Simulation summary

Mo3Sb in Pm-3n; SG4; formation energy: 0.04 eV per atom
MgZn3Se3Te in R3m; DFT-r2SCAN; formation energy: -0.90 eV per atom